## fourth transition state in the aqueous cleavage of the Si-O bond of Si(OSiH3)F2-OSiH3 (a cluster model of SiO2) by water (helped by HF), 3 further explicit waters, etchant at 1 mol/L, associative path; at this point: Si-O breaks
ωB97M-V/SMD//B3LYP-D4 results
Si-O Wiberg bond order (bond to the leaving group): 0.21
intrinsic atomic orbital charge on the central Si: 2.00 e
intrinsic atomic orbital charge on the leaving O: -0.87 e

## first transition state in the aqueous cleavage of the Si-O bond of SiH(OH)2-OSiH3 (a cluster model of hydrogen silsesquioxane) by F⁻, 3 further explicit waters, etchant at 1 mol/L, associative path; at this point: Si-F forms
ωB97M-V/SMD//B3LYP-D4 results
Si-O Wiberg bond order (bond to the leaving group): 0.64
intrinsic atomic orbital charge on the central Si: 1.66 e
intrinsic atomic orbital charge on the leaving O: -1.04 e
Si-F Wiberg bond order (forming bond): 0.19

## second intermediate in the aqueous cleavage of the Si-O bond of Si(CH3)(OH)2-OSiH3 (a cluster model of a low-k organosilicate) by two HF, 3 further explicit waters, etchant at 1 mol/L, its parts already together, associative path; at this point: adduct
ωB97M-V/SMD//B3LYP-D4 results
Si-O Wiberg bond order (bond to the leaving group): 0.30
intrinsic atomic orbital charge on the central Si: 1.84 e
intrinsic atomic orbital charge on the leaving O: -0.85 e
Si-F Wiberg bond order (new bond): 0.53

## the fourth transition state in the aqueous cleavage of the Si-O bond of SiF3-OSiH3 (a cluster model of SiO2) by HF with H3PO4, 3 further explicit waters, etchant at 1 mol/L, its parts already together, associative path; at this point: Si-O breaks and H transfer
ωB97M-V/SMD//B3LYP-D4 results
Si-O Wiberg bond order (bond to the leaving group): 0.08
intrinsic atomic orbital charge on the central Si: 2.04 e
intrinsic atomic orbital charge on the leaving O: -0.86 e

## aqueous species Si(CH2CH2CF3)(OH)2–OSiH3, starting species, no attack yet on the dash-marked bond
ωB97M-V/SMD//B3LYP-D4 results
Si-O Wiberg bond order (bond to the leaving group): 0.73
intrinsic atomic orbital charge on the central Si: 1.87 e
intrinsic atomic orbital charge on the leaving O: -1.02 e
HOMO energy: -10.877 eV
LUMO energy (may be a diffuse state): 0.720 eV

## first transition state in the aqueous cleavage of the Si-O bond of Si(OSiH3)2(SiH3)-OSiH3 (a cluster model of silicon's native oxide) by acid hydrolysis with H3O⁺, 3 further explicit waters, etchant at 1 mol/L, associative path; at this point: Si-O forms and H transfer
ωB97M-V/SMD//B3LYP-D4 results
Si-O Wiberg bond order (bond to the leaving group): 0.44
intrinsic atomic orbital charge on the central Si: 1.46 e
intrinsic atomic orbital charge on the leaving O: -0.88 e
Si-O Wiberg bond order (forming bond): 0.32

## the second intermediate in the aqueous cleavage of the Si-O bond of SiF3-OB(OH)2 (a cluster model of borosilicate glass) by water, 3 further explicit waters, in pure water, associative path; at this point: adduct
ωB97M-V/SMD//B3LYP-D4 results
Si-O Wiberg bond order (bond to the leaving group): 0.64
intrinsic atomic orbital charge on the central Si: 2.01 e
intrinsic atomic orbital charge on the leaving O: -0.87 e

## aqueous species Si(OH)3–OB(OH)2, starting species, no attack yet on the dash-marked bond
ωB97M-V/SMD//B3LYP-D4 results
Si-O Wiberg bond order (bond to the leaving group): 0.67
intrinsic atomic orbital charge on the central Si: 1.98 e
intrinsic atomic orbital charge on the leaving O: -0.89 e
HOMO energy: -11.565 eV
LUMO energy (may be a diffuse state): 0.490 eV

## the fifth transition state in the aqueous cleavage of the Si-O bond of Si(OSiH3)3-OH (a cluster model of SiO2) by HF with HCl, 3 further explicit waters, etchant at 1 mol/L, its parts already together, associative path; at this point: Si-O breaks
ωB97M-V/SMD//B3LYP-D4 results
Si-O Wiberg bond order (bond to the leaving group): 0.23
intrinsic atomic orbital charge on the central Si: 1.94 e
intrinsic atomic orbital charge on the leaving O: -0.70 e

## first transition state in the aqueous cleavage of the Si-O bond of Si-OH at a corner of the cube Si8O12, whose other corners bear H (a cluster model of SiO2) by HF with H3O⁺, 3 further explicit waters, etchant at 1 mol/L, its parts already together, associative path; at this point: Si-F forms and 2 H transfers
ωB97M-V/SMD//B3LYP-D4 results
Si-O Wiberg bond order (bond to the leaving group): 0.70
intrinsic atomic orbital charge on the central Si: 1.92 e
intrinsic atomic orbital charge on the leaving O: -0.84 e
Si-F Wiberg bond order (forming bond): 0.26

## intermediate in the aqueous cleavage of the Si-O bond of SiF2-O in the ring SiF2O(SiH2O)4 (a cluster model of SiO2) by OH⁻, 3 further explicit waters, etchant at 1 mol/L, associative path; at this point: adduct
ωB97M-V/SMD//B3LYP-D4 results
Si-O Wiberg bond order (bond to the leaving group): 0.67
intrinsic atomic orbital charge on the central Si: 1.94 e
intrinsic atomic orbital charge on the leaving O: -1.01 e

## third transition state in the aqueous cleavage of the Si-O bond of Si(OPO(OH)2)(OSiH3)2-OSiH3 (a cluster model of SiO2) by HF, 3 further explicit waters, etchant at 1 mol/L, associative path; at this point: Si-O breaks
ωB97M-V/SMD//B3LYP-D4 results
Si-O Wiberg bond order (bond to the leaving group): 0.24
intrinsic atomic orbital charge on the central Si: 1.95 e
intrinsic atomic orbital charge on the leaving O: -0.85 e